Within r2SCAN+rVV10, the band of the bend of CH bonded to two C (mixed with the motion of the slab's own bonds; the 7th highest in wavenumber of 7 such; one mode per cell) at the reacting site after the step O-H* + SiPh(OMe)3 → O-SiPh(OMe)2* + MeOH on α-cristobalite SiO2(101) with 4.9 single silanols per nm² (1.6 nm² cell) (remark: the product may have lower forms; less sure, as it couples to atoms that were held) is found to have a share of the named motion in the band of 61 %.

The band of the rock of CH3 bonded to Si (mixed with the wag of SiH2 bonded to C and Si; 2 modes per cell) at the reacting site after the step SiH3CH3(g) → SiH2CH3* + H* (at the two atoms of one dimer (bare Si and bare Si)) on clean Si(001)-2×1 (2.4 nm² cell) was studied in r2SCAN+rVV10 (remark: the product may have lower forms), where its share of the named motion in the band equals 60 %.